Sn2Sb2Te5 [P-3m1], hole transport / r²SCAN + spin-orbit coupling (remark: The undoped crystal's own electrons and holes change the coefficient by 10 μV/K or more up to 10¹⁸ per cm³ at 300 K, up to 10¹⁹ at 600 K and up to 10²⁰ at 900 K, and the second set's often at heavier doping and lower temperature too. Those values hang on the gap, and on giving electrons and holes the same relaxation time. r2SCAN usually makes a gap too narrow. HSE06 gives these bands a gap of 0.15 eV) / peak relaxation-time-normalized power factor at 600 K 60 ×10¹⁰ W/(m K² s) / peak relaxation-time-normalized power factor at 900 K 82 ×10¹⁰ W/(m K² s)
Zr2InC MAX phase [P63/mmc], holes / HSE06 + spin-orbit coupling / peak relaxation-time-normalized power factor at 600 K 0.69 ×10¹⁰ W/(m K² s)
BaGa2Se4 [Cccm], conduction electrons / r²SCAN + spin-orbit coupling / peak relaxation-time-normalized power factor at 300 K 3.3 ×10¹⁰ W/(m K² s) / peak relaxation-time-normalized power factor at 600 K 10 ×10¹⁰ W/(m K² s) / peak relaxation-time-normalized power factor at 900 K 19 ×10¹⁰ W/(m K² s)
Sc2GeO5 [C2/c], conduction electrons / HSE06 + spin-orbit coupling / highest power factor normalised by the relaxation time at 300 K with a Seebeck coefficient of magnitude no less than 100 microvolts per K 4.0 ×10¹⁰ W/(m K² s)
57R-carborundum, conduction electrons / HSE06 + spin-orbit coupling / highest power factor normalised by the relaxation time at 300 K with a Seebeck coefficient of magnitude no less than 100 microvolts per K 4.2 ×10¹⁰ W/(m K² s) / highest power factor normalised by the relaxation time at 600 K with a Seebeck coefficient of magnitude no less than 100 microvolts per K 27 ×10¹⁰ W/(m K² s)
La5B4N9 [Pbcm], hole transport / r²SCAN + spin-orbit coupling / peak relaxation-time-normalized power factor at 300 K 5.2 ×10¹⁰ W/(m K² s)
Ba2Sr2P2O [I4/mmm], hole transport / HSE06 + spin-orbit coupling / peak relaxation-time-normalized power factor at 300 K 6.5 ×10¹⁰ W/(m K² s)
potassium yttrium borohydride [Cmcm], hole transport / r²SCAN + spin-orbit coupling / peak relaxation-time-normalized power factor at 600 K 12 ×10¹⁰ W/(m K² s) / peak relaxation-time-normalized power factor at 900 K 12 ×10¹⁰ W/(m K² s)
sodium hexafluoroplatinate(IV) [P321], hole transport / r²SCAN + spin-orbit coupling (remark: The holes are so heavy that they may hop rather than move in bands, which the calculation assumes) / peak relaxation-time-normalized power factor at 300 K 0.14 ×10¹⁰ W/(m K² s) / peak relaxation-time-normalized power factor at 600 K 0.075 ×10¹⁰ W/(m K² s) / peak relaxation-time-normalized power factor at 900 K 0.053 ×10¹⁰ W/(m K² s)
CaTe2O5 [P2_1/c], hole transport / HSE06 + spin-orbit coupling / peak relaxation-time-normalized power factor at 300 K 6.5 ×10¹⁰ W/(m K² s) / peak relaxation-time-normalized power factor at 600 K 8.3 ×10¹⁰ W/(m K² s) / peak relaxation-time-normalized power factor at 900 K 9.3 ×10¹⁰ W/(m K² s)
CuRhSnS4 [Imma], hole transport / HSE06 + spin-orbit coupling / highest power factor normalised by the relaxation time at 300 K with a Seebeck coefficient of magnitude no less than 100 microvolts per K 15 ×10¹⁰ W/(m K² s)
Cu2S [P43212], electrons / HSE06 + spin-orbit coupling / peak relaxation-time-normalized power factor at 300 K 8.1 ×10¹⁰ W/(m K² s) / peak relaxation-time-normalized power factor at 900 K 51 ×10¹⁰ W/(m K² s)
6H-cadmium diiodide [P3m1], conduction electrons / HSE06 + spin-orbit coupling / peak relaxation-time-normalized power factor at 300 K 9.3 ×10¹⁰ W/(m K² s) / peak relaxation-time-normalized power factor at 600 K 26 ×10¹⁰ W/(m K² s) / peak relaxation-time-normalized power factor at 900 K 48 ×10¹⁰ W/(m K² s)
strontium hydride iodide [P4/nmm], conduction electrons / HSE06 + spin-orbit coupling / highest power factor normalised by the relaxation time at 600 K with a Seebeck coefficient of magnitude no less than 100 microvolts per K 24 ×10¹⁰ W/(m K² s)
CaSb4Te7 [P-3m1], conduction electrons / HSE06 + spin-orbit coupling / peak relaxation-time-normalized power factor at 300 K 1.8 ×10¹⁰ W/(m K² s) / peak relaxation-time-normalized power factor at 600 K 4.9 ×10¹⁰ W/(m K² s) / peak relaxation-time-normalized power factor at 900 K 13 ×10¹⁰ W/(m K² s)
BaLaMgSbO6 [F-43m], conduction electrons / HSE06 + spin-orbit coupling / highest power factor normalised by the relaxation time at 300 K with a Seebeck coefficient of magnitude no less than 100 microvolts per K 7.2 ×10¹⁰ W/(m K² s)
Sr2Sn3O8 [C2/m], hole transport / HSE06 + spin-orbit coupling / peak relaxation-time-normalized power factor at 300 K 13 ×10¹⁰ W/(m K² s) / peak relaxation-time-normalized power factor at 600 K 21 ×10¹⁰ W/(m K² s) / peak relaxation-time-normalized power factor at 900 K 24 ×10¹⁰ W/(m K² s)
Sr3GaP3 [Cmce], conduction electrons / HSE06 + spin-orbit coupling / peak relaxation-time-normalized power factor at 300 K 3.2 ×10¹⁰ W/(m K² s)
trilithium tantalate [P2/c], hole transport / HSE06 + spin-orbit coupling / peak relaxation-time-normalized power factor at 300 K 9.8 ×10¹⁰ W/(m K² s) / peak relaxation-time-normalized power factor at 600 K 17 ×10¹⁰ W/(m K² s) / peak relaxation-time-normalized power factor at 900 K 20 ×10¹⁰ W/(m K² s)
beta-dipotassium ditelluride [P6_3/mmc], hole transport / HSE06 + spin-orbit coupling / peak relaxation-time-normalized power factor at 600 K 8.1 ×10¹⁰ W/(m K² s) / peak relaxation-time-normalized power factor at 900 K 13 ×10¹⁰ W/(m K² s)
MgSb2Te4 [R-3m], conduction electrons / r²SCAN + spin-orbit coupling (remark: The undoped crystal's own electrons and holes change the coefficient by 10 μV/K or more up to 10¹⁸ per cm³ at 600 K and up to 10¹⁹ at 900 K, and the second set's often at heavier doping and lower temperature too. Those values hang on the gap, and on giving electrons and holes the same relaxation time. r2SCAN usually makes a gap too narrow. HSE06 gives these bands a gap of 0.48 eV) / highest power factor normalised by the relaxation time at 300 K with a Seebeck coefficient of magnitude no less than 100 microvolts per K 15 ×10¹⁰ W/(m K² s)
TlHgAsS3 [Cmce], electrons / HSE06 + spin-orbit coupling / peak relaxation-time-normalized power factor at 300 K 16 ×10¹⁰ W/(m K² s) / peak relaxation-time-normalized power factor at 600 K 32 ×10¹⁰ W/(m K² s) / peak relaxation-time-normalized power factor at 900 K 42 ×10¹⁰ W/(m K² s)
LaAgSb2 [P4/nmm], conduction electrons / r²SCAN + spin-orbit coupling (remark: The undoped crystal's own electrons and holes change the coefficient by 10 μV/K or more up to 10²¹ per cm³ at 300 K, up to 10²¹ at 600 K and up to 10²¹ at 900 K, and the second set's often at heavier doping and lower temperature too. Those values, of which some even have their sign reversed, hang on the overlap, and on giving electrons and holes the same relaxation time. r2SCAN can close a real gap) / peak relaxation-time-normalized power factor at 300 K 12 ×10¹⁰ W/(m K² s) / peak relaxation-time-normalized power factor at 600 K 27 ×10¹⁰ W/(m K² s) / peak relaxation-time-normalized power factor at 900 K 29 ×10¹⁰ W/(m K² s)
Pb2Bi2Se5 [P-3m1], hole transport / HSE06 + spin-orbit coupling / peak relaxation-time-normalized power factor at 600 K 60 ×10¹⁰ W/(m K² s) / peak relaxation-time-normalized power factor at 900 K 80 ×10¹⁰ W/(m K² s)
yttrium pentaphosphide [P2_1/m], conduction electrons / HSE06 + spin-orbit coupling / highest power factor normalised by the relaxation time at 600 K with a Seebeck coefficient of magnitude no less than 100 microvolts per K 10 ×10¹⁰ W/(m K² s) / highest power factor normalised by the relaxation time at 900 K with a Seebeck coefficient of magnitude no less than 100 microvolts per K 20 ×10¹⁰ W/(m K² s)
GeAs4Se7 [P-3m1], hole transport / r²SCAN + spin-orbit coupling (remark: The undoped crystal's own electrons and holes change the coefficient by 10 μV/K or more up to 10¹⁹ per cm³ at 600 K and up to 10²⁰ at 900 K, and the second set's often at heavier doping and lower temperature too. Those values, of which some even have their sign reversed, hang on the gap, and on giving electrons and holes the same relaxation time. r2SCAN usually makes a gap too narrow. HSE06 gives these bands a gap of 0.66 eV) / peak relaxation-time-normalized power factor at 300 K 24 ×10¹⁰ W/(m K² s) / peak relaxation-time-normalized power factor at 600 K 34 ×10¹⁰ W/(m K² s) / peak relaxation-time-normalized power factor at 900 K 44 ×10¹⁰ W/(m K² s)
La3YS6 [R-3], holes / r²SCAN + spin-orbit coupling / peak relaxation-time-normalized power factor at 300 K 8.5 ×10¹⁰ W/(m K² s) / peak relaxation-time-normalized power factor at 600 K 14 ×10¹⁰ W/(m K² s) / peak relaxation-time-normalized power factor at 900 K 17 ×10¹⁰ W/(m K² s)
LiBaGe2 [Pnma], holes / HSE06 + spin-orbit coupling / peak relaxation-time-normalized power factor at 600 K 0.086 ×10¹⁰ W/(m K² s) / peak relaxation-time-normalized power factor at 900 K 0.23 ×10¹⁰ W/(m K² s)
Sc2(SeO3)2(SeO4) [P2_1/c], conduction electrons / DFT-HSE06 / peak relaxation-time-normalized power factor at 600 K 9.4 ×10¹⁰ W/(m K² s) / peak relaxation-time-normalized power factor at 900 K 9.1 ×10¹⁰ W/(m K² s)
Cs2LiVS4 [Fddd], conduction electrons / HSE06 + spin-orbit coupling / peak relaxation-time-normalized power factor at 300 K 5.0 ×10¹⁰ W/(m K² s) / peak relaxation-time-normalized power factor at 600 K 14 ×10¹⁰ W/(m K² s) / peak relaxation-time-normalized power factor at 900 K 21 ×10¹⁰ W/(m K² s)
Sr6P3N [R-3], holes / r²SCAN + spin-orbit coupling (remark: The undoped crystal's own electrons and holes change the coefficient by 10 μV/K or more up to 10¹⁸ per cm³ at 900 K, and the second set's often at heavier doping and lower temperature too. Those values hang on the gap, and on giving electrons and holes the same relaxation time. r2SCAN usually makes a gap too narrow; The holes are so heavy that they may hop rather than move in bands, which the calculation assumes) / peak relaxation-time-normalized power factor at 600 K 3.6 ×10¹⁰ W/(m K² s) / peak relaxation-time-normalized power factor at 900 K 4.3 ×10¹⁰ W/(m K² s)
BiSb3Te6 [R3m], hole transport / r²SCAN + spin-orbit coupling (remark: The undoped crystal's own electrons and holes change the coefficient by 10 μV/K or more up to 10¹⁹ per cm³ at 300 K, up to 10¹⁹ at 600 K and up to 10²⁰ at 900 K, and the second set's often at heavier doping and lower temperature too. Those values hang on the gap, and on giving electrons and holes the same relaxation time. r2SCAN usually makes a gap too narrow. HSE06 gives these bands a gap of 0.13 eV) / peak relaxation-time-normalized power factor at 300 K 19 ×10¹⁰ W/(m K² s) / peak relaxation-time-normalized power factor at 600 K 30 ×10¹⁰ W/(m K² s) / peak relaxation-time-normalized power factor at 900 K 37 ×10¹⁰ W/(m K² s)